When B32C16La16Pd31Sn (space group I-42m, #121) is calculated with DFT (r2SCAN), the heat of formation is -0.56 eV per atom.

We ran DFT (r2SCAN) on CNZr4 (space group I4_1md, #109) and found that its heat of formation is -1.04 eV per atom.